hexagonal Li2Ba2SbBi (#187) (shear strain of +3% between the [0001] and [11-20] directions) was studied in DFT (PBEsol), where its hole mass (harmonic mean over directions) equals 0.151 m_e, its energy relative to the unstrained cell equals 2.377 meV/atom and its shear stress equals 0.806 GPa. Within HSE06 hybrid DFT, rhombohedral WCo4NiSi9 (#160) is found to have a density of states within about 0.4 eV of the Fermi level of 0.230 states/eV per atom.